According to r2SCAN meta-GGA, Pd2RhFe (Pmmn, #59) has an electrons per atom (filled shells, Fe 3d) of 6.4, a band centre from the Fermi level (filled shells, Fe 3d) of -3.65 eV, an electrons per atom (filled shells, Rh 4d) of 8.3, a band centre from the Fermi level (filled shells, Rh 4d) of -2.59 eV, an electrons per atom (filled shells, Pd 4d) of 9.3 and a band centre from the Fermi level (filled shells, Pd 4d) of -3.30 eV.

According to r2SCAN meta-GGA, Rh6SrSb4 (P-6m2, #187) has an electrons per atom (filled shells, Rh 4d) of 8.5, a band centre from the Fermi level (filled shells, Rh 4d) of -2.59 eV, an electrons per atom (filled shells, Sb 5s) of 1.5, a band centre from the Fermi level (filled shells, Sb 5s) of -10.47 eV, an electrons per atom (filled shells, Sb 5p) of 3.3 and a band centre from the Fermi level (filled shells, Sb 5p) of -4.37 eV.

According to r²SCAN+rVV10, TiMnCs2Se4 (Fddd, #70) has an electrons per atom (filled shells, Cs 5p) of 6.0, a band centre from the valence band top (filled shells, Cs 5p) of -8.35 eV, an electrons per atom (filled shells, Mn 3d) of 5.3, a band centre from the valence band top (filled shells, Mn 3d) of -2.79 eV, an electrons per atom (filled shells, Ti 3d) of 2.7 and a band centre from the valence band top (filled shells, Ti 3d) of -2.18 eV.

According to r2SCAN meta-GGA, Ag3Zr4 (I4/mmm, #139) has an electrons per atom (filled shells, Zr 4d) of 3.1, a band centre from the Fermi level (filled shells, Zr 4d) of -1.57 eV, an electrons per atom (filled shells, Ag 4d) of 9.7 and a band centre from the Fermi level (filled shells, Ag 4d) of -5.39 eV.

According to r2SCAN meta-GGA, RuNi3Sc2 (P63/mmc, #194) has an electrons per atom (filled shells, Sc 3d) of 1.9, a band centre from the Fermi level (filled shells, Sc 3d) of -2.31 eV, an electrons per atom (filled shells, Ni 3d) of 8.8, a band centre from the Fermi level (filled shells, Ni 3d) of -2.15 eV, an electrons per atom (filled shells, Ru 4d) of 7.6 and a band centre from the Fermi level (filled shells, Ru 4d) of -2.59 eV.

According to r²SCAN+rVV10, C20H14CuN10O14S4 (P-1) has an electrons per atom (filled shells, N 2p) of 2.4, a band centre from the valence band top (filled shells, N 2p) of -6.36 eV, an electrons per atom (filled shells, H 1s) of 0.6, a band centre from the valence band top (filled shells, H 1s) of -5.42 eV, an electrons per atom (filled shells, S 3p) of 3.8 and a band centre from the valence band top (filled shells, S 3p) of -3.35 eV.

According to r2SCAN meta-GGA, Rb2Na4Be2O5 (P42/mnm) has an electrons per atom (filled shells, Rb 4p) of 5.9, a band centre from the valence band top (filled shells, Rb 4p) of -10.38 eV, an electrons per atom (filled shells, O 2p) of 5.3 and a band centre from the valence band top (filled shells, O 2p) of -1.37 eV.

At the r2SCAN meta-GGA level, ZrIrCu2 (I4/mmm) shows an electrons per atom (filled shells, Zr 4d) of 3.2, a band centre from the Fermi level (filled shells, Zr 4d) of -3.42 eV, an electrons per atom (filled shells, Ir 5d) of 8.2, a band centre from the Fermi level (filled shells, Ir 5d) of -3.10 eV, an electrons per atom (filled shells, Cu 3d) of 9.7 and a band centre from the Fermi level (filled shells, Cu 3d) of -3.26 eV.